Computed values

Task: estimate the r2SCAN shifted to the HSE06 gap result for NaTl2TmF6 (C2/m).
Answer: static index of refraction (electronic only) 1.70, ion-clamped dielectric constant 2.90, real part of the complex refractive index at 589 nm 1.73, static electronic birefringence 0.002, birefringence at 589 nm 0.002 and constringence 36

Q: What does r2SCAN give for LaIr₂GaSi (P4/nmm, No. 129)?
A: The absorption cross section per unit volume of a small sphere in water from 400 to 700 nm is 14 μm²/μm³ and the absorption cross section per unit volume of a small sphere in water from 700 to 1350 nm is 5.9 μm²/μm³.

Q: What does r2SCAN+rVV10 give for K₂AgEuCl₆ (R3̄m, No. 166)?
A: The Vzz(K) is -0.23 ×10²¹ V/m², the EFG asymmetry (K) is 0.00, the size of the K NMR quadrupolar coupling CQ is 0.340 MHz, the highest ν_NQR(K) is 0.170 MHz, the Vzz(Ag) is -0.68 ×10²¹ V/m² and the EFG asymmetry (Ag) is 0.00.

Q: What does r2SCAN+U give for BaZnMoF₇ (P2₁/c, No. 14)?
A: The C44 is 25.5 GPa, the C55 is 24.6 GPa, the C66 is 29.7 GPa, the C15 is 1.7 GPa, the C25 is -6.3 GPa and the C35 is 6.2 GPa.

Q: What does r2SCAN give for Ba₂PdZn₂ (C2/m, No. 12)?
A: The Vzz(Pd) is 6.70 ×10²¹ V/m², the EFG asymmetry (Pd) is 0.51, the size of the Pd NMR quadrupolar coupling CQ is 107 MHz and the highest ν_NQR(Pd) is 30.6 MHz.

Q: What does r2SCAN give for the 119Sn Mössbauer parameters of La₂NiSn₃ (Pmm2, No. 25)?
A: The site-averaged isomer shift δIS (CaSnO₃ or SnO₂ reference) is 1.87 mm/s.

Q: What does r2SCAN give for HfNi2B4 (Immm)?
A: The 5d orbital population per Hf atom (occupied states) is 3.1, the DOS-weighted average of E − EF over occupied Hf 5d states is -4.52 eV, the 3d orbital population per Ni atom (occupied states) is 8.7, the DOS-weighted average of E − EF over occupied Ni 3d states is -2.71 eV, the 2p orbital population per B atom (occupied states) is 2.6 and the DOS-weighted average of E − EF over occupied B 2p states is -5.16 eV.

Q: What does r2SCAN give for IrB (P4/nmm)?
A: The plasma frequency ωp is 5.21 eV, the rms band velocity at the Fermi level is 6.21 ×10⁵ m/s, the figure of merit ρ0λ is 11.6 ×10⁻¹⁶ Ω m², the smallest principal plasma frequency is 3.42 eV, the maximum plasma frequency is 5.90 eV and the best-axis ρλ is 9.16 ×10⁻¹⁶ Ω m².

Q: What does r2SCAN give for Ba₃Pt₇Cu₂ (R3̄m, No. 166)?
A: The E_form is -0.70 eV atom⁻¹.

Task: estimate the r2SCAN+rVV10 shifted to the HSE06 gap result for KPSe₂S (Immm, No. 71).
Answer: RI at 589 nm (along a) 2.73, refractive index along the b axis at 589 nm 2.18 and n (E ∥ c, λ = 589 nm) 2.47

Task: estimate the r2SCAN+rVV10 result for C8H9FN6O (P-1).
Answer: E_hull 184 meV atom⁻¹, cohesive energy Ec 4.87 eV atom⁻¹ and density 1.66 g cm⁻³

Task: estimate the r2SCAN result for ZrTi₂PtN (P4/mmm, No. 123).
Answer: average QTAIM atomic volume of Zr 12.7 Å3, average QTAIM atomic volume of Ti 10.2 Å3, average QTAIM atomic volume of Pt 29.7 Å3 and average QTAIM atomic volume of N 11.2 Å3

Task: estimate the r2SCAN+rVV10 result for NaGdTe₄ (P4/nbm, No. 125).
Answer: electron density-of-states effective mass 3.0 m_e, NC (300 K) 1.3e+20 cm^-3, E(next same-spin CB) − E(lowest CB) 0.00 eV, hole effective mass mh* 0.45 m_e, m*_DOS,h 0.83 m_e and NV (300 K) 1.9e+19 cm^-3

Task: estimate the r2SCAN result for Li2HgHfF8 (I-4).
Answer: conduction-band effective mass parallel to the ab plane 0.98 m_e and effective mass of electrons along the crystallographic c axis 0.96 m_e

Task: estimate the r2SCAN+rVV10 result for Li3Cu2Br6 (R-3m).
Answer: nearest-neighbour Cu–Br distance 2.47 Å and nearest-neighbour Li–Br distance 2.70 Å

Q: What does r2SCAN+rVV10 give for Sr₃PtP₂ (Pnma, No. 62)?
A: The E_hull is 65 meV atom⁻¹, the cohesive energy Ec is 4.33 eV atom⁻¹, the density is 5.53 g cm⁻³ and the ΔEf with SOC is -1.143 eV atom⁻¹.